According to r2SCAN meta-GGA, cubic K2HfTeO6 (Fm-3m, cubic) has an incompressibility of 175 GPa.
At the r2SCAN+rVV10 level, cubic AuSnTe (P213, cubic) shows an incompressibility of 74 GPa.
According to r2SCAN meta-GGA, ZrSnTe (P4/nmm) has an incompressibility of 88 GPa.
According to r2SCAN+U, triclinic Mg3Mn5O4(BO3)4 (P1, triclinic) has an incompressibility of 134 GPa.
At the r2SCAN meta-GGA level, monoclinic Li3Cu2O4 (C2/m, monoclinic) shows an incompressibility of 73 GPa.
At the r2SCAN meta-GGA level, orthorhombic ScFe6Al6 (Immm, orthorhombic) shows an incompressibility of 128 GPa.
At the r2SCAN meta-GGA level, monoclinic SrAg(SeO3)2 (C2/c, monoclinic) shows an incompressibility of 47 GPa.
At the r2SCAN meta-GGA level, tetragonal BaCu4Sn2 (I4/mcm, tetragonal) shows an incompressibility of 78 GPa.
According to r2SCAN+rVV10, triclinic C28H20Fe2N4O20Sr (P-1, triclinic) has an incompressibility of 25 GPa.
At the r2SCAN meta-GGA level, tetragonal CrZn8 (I4/mmm, tetragonal) shows an incompressibility of 96 GPa.
According to r2SCAN meta-GGA, tetragonal CaYRhPd (P4mm, tetragonal) has an incompressibility of 78 GPa.
At the r2SCAN meta-GGA level, tetragonal MgRh4Al3 (P4/mmm, tetragonal) shows an incompressibility of 192 GPa.
According to r2SCAN meta-GGA, tetragonal ordered SrIn0.2Ga0.8 (P4/mmm, tetragonal) has an incompressibility of 29 GPa.
According to r2SCAN meta-GGA, tetragonal BaTa2O6 (P4/mmm, tetragonal) has an incompressibility of 213 GPa.
According to r2SCAN meta-GGA, tetragonal Ta5GaB2 (I4/mcm, tetragonal) has an incompressibility of 236 GPa.
At the r2SCAN meta-GGA level, monoclinic Y5ZrN6 (C2/m, monoclinic) shows an incompressibility of 185 GPa.
According to r2SCAN meta-GGA, Mg2PdBi2 (Ibam) has an incompressibility of 50 GPa.
According to r2SCAN meta-GGA, monoclinic Sc7C5 (C2/m, monoclinic) has an incompressibility of 129 GPa.
According to r2SCAN meta-GGA, orthorhombic La2(SeO3)3 (Pnma, orthorhombic) has an incompressibility of 62 GPa.
At the r2SCAN meta-GGA level, monoclinic La2Nb2N5 (C2/m, monoclinic) shows an incompressibility of 139 GPa.
According to r2SCAN meta-GGA, SrCaMgGa (F-43m) has an incompressibility of 30 GPa.
According to r2SCAN+U+rVV10, triclinic ZnCr2F12 (P-1, triclinic) has an incompressibility of 28 GPa.
At the r2SCAN+rVV10 level, monoclinic Sr6Te5 (C2/m, monoclinic) shows an incompressibility of 31 GPa.
According to r2SCAN meta-GGA, hexagonal CaTaB4 (P6/mmm, hexagonal) has an incompressibility of 200 GPa.